DFT results

Crystal	Symmetry	System	Method	Remark	Result
orthorhombic Al₃InSb₂As₂	Cmm2	-	PBE+D3	-	direction-averaged hole mass m_h (harmonic mean) 0.158 m_0; Voigt–Reuss–Hill shear modulus 30.90 GPa; E_VRH 78.52 GPa; max. Γ phonon freq. (computed cell) 348.9 cm⁻¹; energy relative to the composition-weighted average of Al₃InSb₄ and Al₃InAs₄ in their P4̄3m forms 29.88 meV per atom
tetragonal BaCaCu₄O₄	I4̄m2	-	PBE+U	-	direction-averaged hole mass m_h (harmonic mean) 2.323 m_0
tetragonal Ca₂GaTaO₆	I4/m	-	PBEsol	doubtful	direction-averaged hole mass m_h (harmonic mean) 2.279 m_0
monoclinic SnGeSi₆O₁₆	C2	-	PBE+D3(BJ)	doubtful	direction-averaged hole mass m_h (harmonic mean) 3.391 m_0
monoclinic Sc₂AlGaO₆	Cm	-	PBEsol	doubtful	direction-averaged hole mass m_h (harmonic mean) 2.223 m_0
monoclinic CdMg₄O₅	Cm	-	PBE+D4	doubtful	direction-averaged hole mass m_h (harmonic mean) 2.304 m_0
monoclinic W₃MoS₄Te₄	Pm	-	rev-vdW-DF2	-	direction-averaged hole mass m_h (harmonic mean) 1.212 m_0
orthorhombic Ga₃AlAsP₂Sb	Pmm2	-	PBEsol	doubtful	direction-averaged hole mass m_h (harmonic mean) 0.300 m_0
2H-MoTe₂	P6₃/mmc	2D sheet, 3 layers	r²SCAN+rVV10	doubtful	direction-averaged hole mass m_h (harmonic mean) 1.803 m_0
orthorhombic BaSrTiSnO₆	Pmmm	-	PBEsol	-	direction-averaged hole mass m_h (harmonic mean) 1.066 m_0
hexagonal AgCuAl₂O₄	P6̄m2	-	PBE+D4	doubtful	direction-averaged hole mass m_h (harmonic mean) 7.135 m_0
rhombohedral Hf₃S₅Se	R3	2D sheet, 3 layers	PBE+D3(BJ)	-	direction-averaged hole mass m_h (harmonic mean) 0.253 m_0